First-principles data

1. CH3CH2OH(ads) → CH3CH2O(ads) + H(ads) on Mo(110) at a F precoverage of 10.7 nm⁻², 1.12 nm² cell: rev-vdW-DF2 (remark: this method missed its lab check on clean surfaces' barriers; the layer has a lower arrangement that the search missed; the barrier may be too high, as the path starts above the reactants' lowest state; any barrier to entering the layer is left out) apparent activation barrier, referenced to the gas-phase reactant -0.45 eV
2. reaction Ru(cymene)(chd)* → Ru(cyclo[CH2CHCHCHCHCH])(cymene)* + H* on Ru(0001) precovered with 5.7 NH per nm², 1.59 nm² cell, chd: 1,3-cyclohexadiene, cymene: p-cymene: optB88-vdW//rev-vdW-DF2 (remark: the same calculation in rev-vdW-DF2 missed its lab check on clean surfaces' barriers; any barrier to entering the layer is left out) apparent activation barrier, referenced to the gas-phase reactant -0.35 eV
3. reaction Al(acac)(CH3)2* → Al(CH3)2* + acac* on Rh(211), acac: acetylacetonate: RPBE//rev-vdW-DF2 (remark: only an estimate, as no saddle converged) apparent activation barrier, referenced to the gas-phase reactant 1.03 eV